Computed values

At the r2SCAN level, Zr3Ti4N7 (Immm) ((100) biaxial strain, ε = -3%) shows an average DOS within approximately ±0.4 eV of the Fermi level of 0.369 states/eV per atom.
At the LDA level, Ge5C (P-62m) (+2% biaxial strain in the (0001) plane, other dimensions held) shows an average DOS within approximately ±0.4 eV of the Fermi level of 0.098 states/eV per atom.
At the LDA level, Cr3AgN (P-4m2) shows an average DOS within approximately ±0.4 eV of the Fermi level of 0.823 states/eV per atom and a max. atomic spin moment ms of 2.529 μB.
At the r2SCAN level, ZrMn4Al8 (I4/mmm) (4 GPa) shows an average DOS within approximately ±0.4 eV of the Fermi level of 0.511 states/eV per atom.
At the LDA level, NbW3S7Se (P3m1) (uniaxial [11-20] strain of +1.6%) shows an average DOS within approximately ±0.4 eV of the Fermi level of 0.204 states/eV per atom.
At the r2SCAN level, HfZr5N6 (C2/m) ((010) biaxial strain, ε = +1.5%) shows an average DOS within approximately ±0.4 eV of the Fermi level of 0.309 states/eV per atom, an E(ε) − E(0) of 8.158 meV/atom and a ⟨σ∥⟩ (tension positive) of 7.368 GPa.
According to PBE, SnPt3SSe7 (Pm) has an average DOS within approximately ±0.4 eV of the Fermi level of 0.196 states/eV per atom.
At the r2SCAN level, HfRe2 (P63/mmc) ((0001) biaxial strain, ε = +1.5%) shows an average DOS within approximately ±0.4 eV of the Fermi level of 0.801 states/eV per atom, an E(ε) − E(0) of 10.41 meV/atom and a ⟨σ∥⟩ (tension positive) of 6.397 GPa.
At the LDA level, SrLiSn (P63/mmc) shows an average DOS within approximately ±0.4 eV of the Fermi level of 0.226 states/eV per atom.
At the PBE+D3(BJ) level, ordered TiSe0.75Te1.25 (Pm) (keeping the Mo4Se3Te5 lattice) shows an average DOS within approximately ±0.4 eV of the Fermi level of 0.511 states/eV per atom.
According to LAK, Nb3CS2 (P-3m1) (3 GPa) has an average DOS within approximately ±0.4 eV of the Fermi level of 0.623 states/eV per atom.
At the WC level, ZrMoPt4Si6 (Pm) (+1.5% uniaxial strain along [001]) shows an average DOS within approximately ±0.4 eV of the Fermi level of 0.287 states/eV per atom.